At the PET-OMAD-S+D3(BJ) (machine-learned potential) level, Be2F3I (Cm) (+1.5% uniaxial strain along [010]) shows a strain energy of 1.279 meV atom⁻¹ and a uniaxial stress (tension positive) of 1.506 GPa.